Task: estimate the HSE result for a potassium-for-aluminum substitution in aluminium nitride (charge -1, spin 1/2, about Cs symmetry, nucleus: N with 3 Al at 1.88 to 1.91 Å and 1 K at 2.29 Å, with the most spin).
Answer: ¹⁴N principal hyperfine coupling constant (smallest in magnitude) -13.5 MHz, principal component of A(¹⁴N) with the second-largest magnitude -13.5 MHz, principal ¹⁴N hyperfine coupling constant of largest magnitude 100 MHz and core contribution to A_iso(¹⁴N) -37.8 MHz